r2SCAN+rVV10 run on tetragonal (P4mm) PbTiO3(001) sandwiched between short-circuited Pt(001) electrodes, 17 cation planes thick, ending in PbO, fcc Pt strained to fit the film, abrupt single-domain model, with Sr in place of all the outermost cations at its top interface, polarized away from the top interface, planes counted from the interface that the polarization points away from (remark: not checked against measurements) finished: out-of-plane polar cation-anion offset in cation plane 1 = 0.64 Å, out-of-plane polar cation-anion offset in cation plane 2 = 0.35 Å, out-of-plane polar cation-anion offset in cation plane 3 = 0.40 Å, out-of-plane polar cation-anion offset in cation plane 4 = 0.31 Å, out-of-plane polar cation-anion offset in cation plane 5 = 0.41 Å, out-of-plane polar cation-anion offset in cation plane 6 = 0.31 Å
r2SCAN molecular dynamics run on fluorinated α-Al2O3(0001), with 15.3 bridging F per nm², recoil ejection of F from the surface, kick along the outward normal to the F atom, which has 2 F-Al bonds to the surface and is outermost, 1.37 nm² cell at 0 K, one trajectory after a recoil of 9.357 eV finished: rise of the F (at 63.84 fs) = 3.56 Å
r2SCAN+rVV10 on r2SCAN geometries run on cubic Cu (copper) (#225), cleavage along a (111) plane decorated with B interstitials, B areal density 4.52 nm⁻², i.e. 1 per 4 in-plane primitive cells, uncharged cell, interlayer spacing 2.06 Å at the cut (remark: not checked against measurements) finished: change in the rigid work of separation per B atom (from the pure crystal's) = 0.57 eV, peak traction (in rigid separation, estimated at r2SCAN's peak opening) = 25.7 GPa, relative change in the peak traction (from the pure crystal's, estimated at r2SCAN's peak opening) = 7.0 %
r2SCAN + Landauer transport run on (111)-oriented fcc Rh/fcc Ir bimetallic interface, the lowest in energy of 3 small samples, listed from the bottom up, strained by up to 0.6%, close-packed rows parallel, with about 25% of the atoms exchanged at random between the two interfacial planes (remark: this method missed its lab check on sharp joins of pure metals; the mixing is imposed, and needn't be stable; it has moments that may be an artifact) finished: specific resistance = 0.0720 fΩ m², mean electron reflection probability (incident from the lower Rh) = 18.8 %, mean electron reflection probability (incident from the upper Ir) = 6.88 %, Landauer conductance per area = 1.782 ×10¹⁵ S/m²
CCSD(T)//ωB97X-D3(BJ) run on gaseous SiFBr, name: bromofluorosilylene (remark: not checked against measurements) finished: vertical electron affinity = 0.67 eV, adiabatic electron affinity = 0.92 eV, anion vertical detachment energy = 1.15 eV
DFT-PBEsol run on ZrO2:Ba (Pca2₁, 6.25% cation-site substitution, 3.12% of O sites vacant for charge balance), (001) film, +2% biaxial strain, Zr30Ba2O62 SQS cell, single domain, axis 1 = long axis, axis 3 ∥ P (fluorite reference) (remark: not checked against measurements) finished: piezoelectric constant e33 = -2.82 C/m², piezoelectric constant e31 = -3.07 C/m², piezoelectric constant e32 = -3.41 C/m², piezoelectric constant e15 = -0.96 C/m², piezoelectric constant e24 = 0.15 C/m²
PBEsol ΔSCF on r2SCAN+rVV10 geometries run on adsorbate-free CoSi2(111) cut to expose an intact Si-Co-Si sandwich layer, Si atom (bonded to O and 3 C) of intact adsorbed SiMe3(OMe), surface coverage 0.91 nm⁻² (remark: its lab check passed, but had no case like this; the hole is probably overscreened in this small cell) finished: core-level Si 2p3/2 binding energy (from the Fermi level, calibrated to one measured line) = 101.52 eV, core-level Si 2p3/2 binding-energy shift (relative to the substrate's own line) = 1.94 eV
r2SCAN-D4/SMD//B3LYP-D4 run on the aqueous cleavage of the Si-C bond of SiF3-CH3 (a cluster model of a low-k organosilicate) by F⁻, 1 further explicit water, etchant at 1 mol/L, associative path (remark: this method missed its lab check; the change with temperature is unreliable; with so few waters the separated reactants lie too high, so the etchant seems too reactive) finished: log10 of the Eyring rate per bond in s⁻¹ (80 °C, 1 mol/L of etchant) = -4.5
harmonic transition-state theory on rev-vdW-DF2 run on reaction Ru(acac)2(CO)2* → Ru(CH3C(O)CHC(CH2)O)(acac)(CO)2* + H* on Ru(0001) precovered with 12.6 Si per nm², 1.59 nm² cell, acac: acetylacetonate (remark: this method missed its lab check on clean surfaces' barriers; the surface itself rearranges; an adsorbed state may be short-lived; the layer has a lower arrangement that the search missed; the barrier may be far too high, as the path may not begin at the reactant's lowest pose; the layer rearranges into a lower form than its reference; the search may have missed a lower arrangement of the layer; only an estimate, as no saddle converged; may be too fast, as any rise to the separated fragments isn't counted) finished: log10 of the forward rate constant in s⁻¹ (200 °C) = 5.6, log10 of the forward rate constant in s⁻¹ (300 °C) = 6.4, log10 of the forward rate constant in s⁻¹ (400 °C) = 7.0
r2SCAN with semicore states run on amorphous In-Ga mixed oxide with a molar In-to-Ga ratio of 3:1, 18 Ga atoms, pristine, quenched model 4 (remark: such values missed their lab check; a learned potential made the glass) finished: mean size of the quadrupole coupling C_Q of ⁷¹Ga (over all) = 16.4 MHz, mean size of the quadrupole coupling C_Q of ⁷¹Ga (over the 10 bonded to 4 O) = 16.4 MHz, mean size of the quadrupole coupling C_Q of ⁷¹Ga (over the 7 bonded to 5 O) = 17.5 MHz
transition-state theory on optB88-vdW//r2SCAN+rVV10 run on clean TiN (100) facet, reaction [C4H9O3P]H* + Ru(EtCp)(dmpd) → [C4H9O3P]Ru(EtCp)* + Hdmpd (Ru(EtCp)(dmpd) = (2,4-dimethylpentadienyl)(ethylcyclopentadienyl)ruthenium) at a full inhibitor layer of butylphosphonic acid (bound by BuPO3H2 → PC4H10O3* + ½ H2; 5.6 per nm²), in-plane cell area 1.78 nm², pressure of the gas 10 Pa (remark: not checked against measurements; from a constrained structure, not a true saddle; with estimated vibrations) finished: log10 of the reaction probability per collision (250 °C) = -84.3
ωB97X-D3(BJ) run on gaseous SbH2(NCO)⁻, doublet, anion of: dihydrido(isocyanato)antimony finished: Sb-H distance (center to ligand) = 1.704 Å, Sb-N distance = 2.660 Å, H-Sb-H angle = 93 degrees, H-Sb-N angle = 82 degrees